First-principles data

crystal & system & method & shortest Ti(adsorbate)-Pt(surface) bond length [Å] \\
\hline
TiCl4 adsorbed on bare Pt(111) & coverage 0.94 per nm², intact & vdW-DF2 & 2.43 \\